1. (2×1)-reconstructed Si₀.₅Ge₀.₅(100) surface with each dimer atom terminated by one chlorine atom, etch step (*Ge)2SiCl2 + HCl(g) → (*Ge)SiCl3 + *GeH (HCl breaking the Si-Ge back bond; once the site has reacted with 1 HCl), at the Si that starts bonded to Cl at 2.05, Cl at 2.07, Ge at 2.40 and Ge at 2.41 Å, whose 2.41 Å bond breaks, 1.22 nm² cell: rev-vdW-DF2//r²SCAN+rVV10 (remark: r2SCAN+rVV10 missed its lab check on barriers; includes the strain of a crowded layer; one random arrangement of the alloy) activation energy from the adsorbed state 1.38 eV, ETS (relative to separated reactants) 1.21 eV, largest energy rise from any state to a later one on the reaction profile (overall barrier) 1.38 eV
2. 2H-WS₂ (P63/mmc) with a substitutional N_S density of 7.7×10²⁰ cm⁻³ (2.08% of the S sublattice), bulk layered crystal, periodic array of neutral dopants, at the undoped r2SCAN+rVV10 lattice, no spin-orbit coupling: TASK on r²SCAN+rVV10 geometries (remark: the same calculation in HSE06 missed its lab check; the mass is rough, as the band is strongly mixed) m*_opt (holes) 0.835 m_0, ħω_p 1.12 eV
3. an O vacancy in amorphous In-Ga oxide (In:Ga = 1:5), 32 sampled sites that can trap electrons, Fermi level at the conduction band minimum: DFT (r2SCAN) (remark: a learned potential made the glass; not checked against measurements) percentage of sites whose stable charge state is +2 69 %, percentage of sites whose stable charge state is 0 31 %
4. gaseous tris(dimethylamido)antimony (Sb(NMe2)3), N atom (bonded to 2 C and Sb; one of 3 alike), isolated molecule: r²SCAN ΔSCF on r²SCAN+rVV10 geometries (remark: its lab check passed, but lacked some of these elements) N 1s photoelectron peak position on a vacuum-referenced binding-energy scale calibrated with one experimental line 403.30 eV, N 1s binding energy shift relative to N bonded to 3 H in gas-phase NH₃ -2.22 eV, N 1s XPS shift due to initial-state effects, relative to N with 3 bonded H neighbors in NH₃ vapor 0.11 eV, N 1s BE shift due to final-state effects, referenced to N with 3 bonded H neighbors in NH₃ vapor -2.33 eV